Computed values

Task: estimate the rev-vdW-DF2//r²SCAN+rVV10 result for the reaction Sc* + F* + HBr(g) → ScBr* + HF(g) at a top Sc atom (originally bonded to 6 F) on six-coordinated surface site of ScF<sub>3</sub>(100) (1.62 nm² cell) (remark: not checked against measurements).
Answer: reaction energy ΔE for taking up the ligand 0.08 eV

Q: What does HSE06-D3(BJ)//r²SCAN+rVV10 give for the reaction Co(NH3)* + NH3(g) → Co(NH3)2* at the added Co atom (originally bonded to 4 Cl) on CoCl2(10-14) with one added CoCl2 unit (1.49 nm² cell) (remark: not checked against measurements)?
A: The reaction energy ΔE for taking up the ligand is -0.96 eV.

Q: What does RPBE//r²SCAN+rVV10 give for the reaction Zr* + NH3(g) → Zr(NH3)* at a top Zr atom (originally bonded to 6 F; already out on the surface, 6.4 Å from its lattice site) on fluorinated (-111) surface of monoclinic ZrO<sub>2</sub> with 18.0 F atoms per nm² (in a rebuilt form of the surface, 1.33 nm² cell) (remark: not checked against measurements; includes a rearrangement of the surface; the surface has many rebuilt forms, and lower ones may exist; the surface is metastable, as it has a lower form)?
A: The reaction energy ΔE for taking up the ligand is 0.42 eV.

Task: estimate the r²SCAN+rVV10 result for the reaction Zr(N2H4)* + N2H4(g) → Zr(N2H4)2* at the added Zr atom (originally bonded to 6 F) on β-ZrF<sub>4</sub>(100) with one added ZrF<sub>4</sub> unit (1.54 nm² cell) (remark: not checked against measurements; a state may be metastable).
Answer: reaction energy ΔE for taking up the ligand -1.44 eV

Q: What does HSE06-D3(BJ)//r²SCAN+rVV10 give for the reaction Ga* + F* + Si(CH3)3(OCH3)(g) → Ga(OCH3)* + SiF(CH3)3(g) at a top Ga atom (originally bonded to 6 F) on GaF3(01-12) at its sixfold site (2.01 nm² cell) (remark: not checked against measurements; a state may be metastable)?
A: The reaction energy ΔE for taking up the ligand is -0.74 eV.

Q: What does RPBE//r²SCAN+rVV10 give for the reaction LaBr2* + Cl* + HBr(g) → LaBr3* + HCl(g) at a top La atom (originally bonded to 8 Cl) on LaCl3(10-10) (1.96 nm² cell) (remark: not checked against measurements)?
A: The reaction energy ΔE for taking up the ligand is 0.05 eV.

Q: What does r²SCAN+rVV10 give for the reaction Ge(HCOO)3* + HCOOH(g) → Ge(HCOO)4* + H* (on O) at a top Ge atom (originally bonded to 5 O) on bare rutile GeO2(110) (1.43 nm² cell) (remark: not checked against measurements; a state may be metastable; sensitive to the slab's thickness)?
A: The reaction energy ΔE for taking up the ligand is -0.49 eV.

Task: estimate the RPBE//r²SCAN+rVV10 result for the reaction Ni* + F* + HNMe2(g) → Ni(NMe2)* + HF(g) at a top Ni atom (originally bonded to 5 F) on NiF2(110) (1.20 nm² cell) (remark: not checked against measurements).
Answer: reaction energy ΔE for taking up the ligand 1.59 eV